First-principles data

compound  space group  functional  result
Cs2MgGeCl6  Fm-3m, #225  PBEsol  single-crystal elastic constant C44 15.57 GPa; Voigt-Reuss-Hill Poisson ratio ν_VRH 0.269; longitudinal wave velocity of the polycrystalline aggregate 4.046 km/s; polycrystalline transverse sound velocity 2.275 km/s; Debye characteristic temperature from elastic data 250.8 K
Hf4Mo  R-3m, #166  MACE-MPA-0 (machine-learned potential)  single-crystal elastic constant C44 40.88 GPa; Voigt-Reuss-Hill Poisson ratio ν_VRH 0.334; longitudinal wave velocity of the polycrystalline aggregate 3.904 km/s; polycrystalline transverse sound velocity 1.948 km/s; Debye characteristic temperature from elastic data 236.3 K
CaCuAl  P-62m, #189  PET-MAD-S 1.6 (machine-learned potential)  single-crystal elastic constant C44 48.04 GPa; Voigt-Reuss-Hill Poisson ratio ν_VRH 0.243; longitudinal wave velocity of the polycrystalline aggregate 5.438 km/s; polycrystalline transverse sound velocity 3.168 km/s; Debye characteristic temperature from elastic data 385.9 K
In3Al4As7  R3m, #160  PET-OMAD-S (machine-learned potential)  single-crystal elastic constant C44 25.05 GPa; Voigt-Reuss-Hill Poisson ratio ν_VRH 0.293; empirically estimated Vickers hardness 4.396 GPa; longitudinal wave velocity of the polycrystalline aggregate 4.638 km/s; polycrystalline transverse sound velocity 2.511 km/s; Debye characteristic temperature from elastic data 285.0 K
TiNb2MoN4  P3m1, #156  PET-OMat-S (machine-learned potential)  single-crystal elastic constant C44 202.0 GPa; Voigt-Reuss-Hill Poisson ratio ν_VRH 0.230; longitudinal wave velocity of the polycrystalline aggregate 8.624 km/s; polycrystalline transverse sound velocity 5.109 km/s; Debye characteristic temperature from elastic data 769.0 K
LiAgGa2Te4  I-42m, #121  PET-OMAD-S+D3(BJ) (machine-learned potential)  single-crystal elastic constant C44 15.43 GPa; Voigt-Reuss-Hill Poisson ratio ν_VRH 0.349; longitudinal wave velocity of the polycrystalline aggregate 3.269 km/s; polycrystalline transverse sound velocity 1.576 km/s; Debye characteristic temperature from elastic data 173.5 K
InGa5As6  P3m1, #156  GFN1-xTB (tight binding)  single-crystal elastic constant C44 20.85 GPa; Voigt-Reuss-Hill Poisson ratio ν_VRH 0.299; empirically estimated Vickers hardness 4.125 GPa; longitudinal wave velocity of the polycrystalline aggregate 4.268 km/s; polycrystalline transverse sound velocity 2.287 km/s; Debye characteristic temperature from elastic data 262.9 K
Cd2GeSe4  I-42m  MACE-MPA-0 (machine-learned potential)  single-crystal elastic constant C44 17.80 GPa; Voigt-Reuss-Hill Poisson ratio ν_VRH 0.299; longitudinal wave velocity of the polycrystalline aggregate 2.891 km/s; polycrystalline transverse sound velocity 1.548 km/s; Debye characteristic temperature from elastic data 165.7 K